Computed values

According to DFT-HSE06, AlBNP [P3m1] has a calculated energy band gap of 2.18 eV.
According to DFT-HSE06, ScZr3 [P4/mmm] (at the lattice parameters of YZr3) has a calculated energy band gap of 0.00 eV.
According to DFT-HSE06, Ba2Cu3Ga [Pmm2] has a calculated energy band gap of 0.00 eV.
At the HSE06+D3 level, alpha-arsenic(III) telluride (+2% equibiaxial strain in (001), other strain components zero) shows a calculated energy band gap of 0.69 eV. In experiments on unstrained As2Te3 (C2/m), the band gap is 1.0 eV (298 K).
According to GLLB-SC, 2H-carborundum [P63mc] (applied [11-20]–[1-100] shear of +2.4%) has a calculated energy band gap of 3.68 eV. In the lab, unstrained SiC (2H, P63mc) shows a band gap of 3.3 eV.
According to HSEsol, Al5N2P3 [R3m] has a calculated energy band gap of 0.54 eV.
At the DFT (LDA) level, Ga4TeS3 [P3m1] (-1.5% biaxial strain in the (0001) plane) (remark: doubtful: the gap is so narrow that the bands may be crossed or inverted) shows a calculated energy band gap of 0.04 eV.
According to optB88-vdW, In3NAs2 [P3m1] has a calculated energy band gap of 0.00 eV.
According to DFT-HSE06, B19 MoRh (+2.4% [010] uniaxial strain) has a calculated energy band gap of 0.00 eV. Experiment gives unstrained MoRh (phase not stated) a band gap of 0 eV (a metal, no gap).
According to DFT-HSE06, Y2CuZnAs2O2 [P-4m2] has a calculated energy band gap of 0.00 eV.
At the WC level, ScZrCdZn [P4mm] shows a calculated energy band gap of 0.00 eV.
According to B1WC, KBiO2 [C2/c] (+3% equibiaxial strain in (010), other strain components zero) has a calculated energy band gap of 2.83 eV.
At the DFT-HSE06 level, WS2 [P63/mmc] (on the lattice of WSe2) shows a calculated energy band gap of 0.96 eV. Experiment gives unstrained WS2 (layer-type, P63/mmc) a band gap of 1.35 eV.
According to DFT-HSE06, MgRuGa [Pmmm] (+1.6% biaxial strain in the (100) plane) has a calculated energy band gap of 0.00 eV.
At the MS2 level, Al2SiSe [I-42d] (at the lattice parameters of Al2SiTe) shows a calculated energy band gap of 1.76 eV.
At the HSEsol level, VCu2 [Cmcm] shows a calculated energy band gap of 0.00 eV.
At the PBEsol+DMFT level, Mo4InB2P [P-6m2] shows a calculated energy band gap of 0.00 eV.
According to DFT-HSE06, CsRbMg2As2 [P4mm] (on the lattice of CsRbMg2P2) has a calculated energy band gap of 2.06 eV.
According to DFT-HSE06, In2H2I3Br [Fmm2] has a calculated energy band gap of 1.67 eV.
According to DFT-HSE06, Mo4GeSi7 [Pmm2] has a calculated energy band gap of 0.00 eV.
At the DFT-r2SCAN level, Ge5SSe2Te2 [R3m] shows a calculated energy band gap of 0.51 eV.
At the HSEsol+SOC level, Mg6Bi2N [Fm-3m] shows a calculated energy band gap of 0.00 eV.
At the DFT-HSE06 level, HfW2N [Cmmm] shows a calculated energy band gap of 0.00 eV.
According to HISS, ordered MoS0.25Se1.25Te0.5 [Pm] has a calculated energy band gap of 1.18 eV.